We ran PBEsol on Co4HgCu3S8 (R-3m) and found that its ΔEf is -0.34 eV per atom. When Zn2Au5CuY8 (I4/mmm) is calculated with r2SCAN, the ΔEf is -0.72 eV per atom. When PtCs2F4Br2 (I4/mmm) is calculated with LDA (remark: doubtful: it includes the strain energy of another functional's geometry), the ΔEf is -1.98 eV per atom. When Ru3Co3TiTa (Pm) is calculated with PBEsol, the ΔEf is -0.18 eV per atom. We ran PET-MAD-S 1.6 (machine-learned potential) on Sc4SbTeSe2 (P2/m) and found that its ΔEf is -1.51 eV per atom. We ran LAK on AlHf5 (P-62m) (remark: doubtful: it includes the strain energy of another functional's geometry) and found that its ΔEf is -0.09 eV per atom. We ran HSE06 on RuBa2O2Se2 (C2/m) (remark: doubtful: it includes the strain energy of another functional's geometry) and found that its ΔEf is -1.82 eV per atom. When AuHfN (Pmmn) is calculated with r2SCAN, the ΔEf is -1.24 eV per atom.